First-principles data

We ran r²SCAN on V2Rh3 (space group Immm) and found that its bulk modulus is 253 GPa. We ran r²SCAN on Pt₃Zr₃As₄ (space group I4̄3d, cubic) and found that its elastic constant C11 is 231 GPa, its elastic constant C12 is 114 GPa and its elastic constant C44 is 37.2 GPa. When Ac₂PbBr₈ (space group C2/m, monoclinic) is calculated with r2SCAN+SOC, the band gap E_g including spin-orbit coupling (r2SCAN) is 2.93 eV. We ran r²SCAN on MgBa₃ (space group P4/mmm, tetragonal) and found that its formation energy is -0.03 eV/atom. When Zn₄Pt₃Sr₂ (space group Cmce, orthorhombic) is calculated with r²SCAN, the CIELAB lightness is 78, the CIE 1976 a* coordinate is 3, the b* value is 0.00 and the metric chroma C*_ab is 3. We ran r²SCAN on ordered BaMg₀.₅Zn₀.₅ (space group P4/mmm, tetragonal) and found that its Ba 5p orbital occupancy per atom is 6.0, its Ba 5p-band center vs. E_F (occupied states) is -14.17 eV, its Zn 3d orbital occupancy per atom is 10 and its Zn 3d-band center vs. E_F (occupied states) is -7.19 eV. When ordered In₀.₅Al₀.₅F₂ (space group I4/mcm, tetragonal) is calculated with r²SCAN, the valence-band separation E_v1 − E_v2 is 0.73 eV. When C₁₀H₉NO₄ (space group P1̄, triclinic) is calculated with r2SCAN+rVV10, the elastic constant C24 is -16.5 GPa, the elastic constant C25 is -6.9 GPa, the elastic constant C26 is 12.9 GPa, the elastic constant C34 is -8.0 GPa, the elastic constant C35 is -3.2 GPa and the elastic constant C36 is 3.1 GPa. When Sn₄Pt₂Pd (space group C2/m, monoclinic) is calculated with r²SCAN, the Pd 4d partial density of states at the Fermi level per eV per Pd atom is 0.19, the Pt 5d partial density of states at the Fermi level per eV per Pt atom is 0.22, the Sn 5s partial density of states at the Fermi level per eV per Sn atom is 0.072 and the Sn 5p partial density of states at the Fermi level per eV per Sn atom is 0.39. We ran r²SCAN on Ir₃Rh₃V₂ (space group Amm2, orthorhombic) and found that its formation energy is -0.50 eV/atom. We ran r²SCAN on AgPt₃Ba₆ (space group P2₁/m, monoclinic) and found that its density of states at the Fermi level with spin-orbit coupling is 0.64 per eV per atom. We ran r²SCAN on Al₁₀Rh₂Sr (space group Cmcm, orthorhombic) and found that its reflectivity at 450 nm is 62 %, its reflectivity at 550 nm is 63 %, its reflectivity at 633 nm is 62 % and its reflectivity at 650 nm is 62 %. When Ir₇Sc₃P₄ (space group C2/m, monoclinic) is calculated with r²SCAN, the bulk modulus is 226 GPa. We ran r²SCAN on LiVO₅Te (space group P2₁2₁2₁, orthorhombic) and found that its electron effective mass along a is 9.0 mₑ, its electron effective mass along c is 23 mₑ and its electron effective mass along the b axis is 32 mₑ. We ran r²SCAN on TiHoGe (space group P4/nmm, tetragonal) and found that its average interband contribution to Im(ε) in the 800–2500 nm range is 18. When NaAg2InBr6 (space group R3) is calculated with r2SCAN+rVV10, the in-plane electron effective mass m*_ab is 0.35 mₑ and the electron effective mass along c is 0.38 mₑ. When ZrNa₂GeSe₄ (space group P2/m, monoclinic) is calculated with r²SCAN, the effective mass of electrons is 0.64 mₑ. When ordered Sr₀.₅Ca₀.₅GeN₂ (space group I4̄, tetragonal) is calculated with r2SCAN shifted to the HSE06 gap, the ordinary index n_o at 589 nm (E ⊥ c) is 2.33 and the n_c(589 nm) is 2.23. When BaAg2InGa (space group Imm2) is calculated with r²SCAN, the bulk modulus is 52 GPa. We ran r2SCAN+rVV10 on filled skutterudite Os₄EuSb₁₂ and found that its Eu 5d partial density of states at the Fermi level per eV per Eu atom is 0.18, its Eu 4f partial density of states at the Fermi level per eV per Eu atom is 1.15, its Os 5d partial density of states at the Fermi level per eV per Os atom is 1.10, its Sb 5s partial density of states at the Fermi level per eV per Sb atom is 0.017 and its Sb 5p partial density of states at the Fermi level per eV per Sb atom is 0.56. When Na₄P₂O₇ (space group P2₁2₁2₁, orthorhombic) is calculated with r2SCAN+SOC, the band gap E_g including spin-orbit coupling (r2SCAN) is 5.20 eV. We ran r²SCAN on CuNi₃Co (space group R3m, rhombohedral) and found that its ħω_p (intraband, unscreened) is 6.80 eV, its minimum unscreened ħω_p over polarizations is 5.89 eV, its lowest bulk plasmon energy is 11.41 eV, its Q_LSP (−ε′/ε″) at 633 nm is 0.63, its fraction of incident sunlight absorbed by an opaque specimen is 27 % and its visible transmittance T_vis at a film thickness of 10 nm is 22 %. We ran HSE06 on Ba2ScIrO6 (space group Fm-3m) and found that its size of the largest magnetic moment inside any iridium atomic sphere is 0.90 Bohr magnetons and its size of the largest magnetic moment inside any oxygen atomic sphere is 0.11 Bohr magnetons. When BaI2F8 (space group I-4) is calculated with r²SCAN, the formation energy is -2.20 eV/atom. We ran r²SCAN on Al₄Ga₅ (space group I4/mmm, tetragonal) and found that its average volume of gallium atoms by Bader partitioning is 18.6 Å3 and its average volume of aluminum atoms by Bader partitioning is 14.3 Å3. When AuCu3-type Sn₃Pr is calculated with r²SCAN, the shear elastic modulus is 20.7 GPa, the Young's modulus (Y) is 55.6 GPa, the Poisson ratio (ν) is 0.35, the crystal density is 7.56 g cm⁻³, the hydrostatic bulk modulus is 60.5 GPa and the Ranganathan–Ostoja-Starzewski anisotropy index is 1.3. When CsTcO₄NCl (space group P2₁2₁2₁, orthorhombic) is calculated with r²SCAN, the average volume of cesium atoms by Bader partitioning is 35.8 Å3, the average volume of technetium atoms by Bader partitioning is 10.7 Å3, the average volume of oxygen atoms by Bader partitioning is 14.8 Å3, the average volume of nitrogen atoms by Bader partitioning is 19.8 Å3 and the average volume of chlorine atoms by Bader partitioning is 30.7 Å3. We ran r²SCAN on Ni₅Ca (space group Imma, orthorhombic) and found that its ħω_p (intraband, unscreened) is 4.43 eV, its minimum unscreened ħω_p over polarizations is 4.21 eV, its lowest bulk plasmon energy is 8.01 eV, its Q_LSP (−ε′/ε″) at 633 nm is 0.41, its fraction of incident sunlight absorbed by an opaque specimen is 36 % and its visible transmittance T_vis at a film thickness of 10 nm is 25 %. When K3AmSi2O7 (space group Cmcm) is calculated with r²SCAN, the Am atomic magnetic moment μ(Am) is 5.43 Bohr magnetons. When AuErO₃ (space group P2₁/m, monoclinic) is calculated with r²SCAN (remark: 4f levels left out), the computed band-gap energy is 1.41 eV. We ran r²SCAN on V₄Ga₃Cs₃O₁₆ (space group P1̄, triclinic) and found that its formation energy is -2.42 eV/atom. When pyrite-type MgTe₂ is calculated with r2SCAN+rVV10, the average volume of magnesium atoms by Bader partitioning is 6.7 Å3 and the average volume of tellurium atoms by Bader partitioning is 40.3 Å3.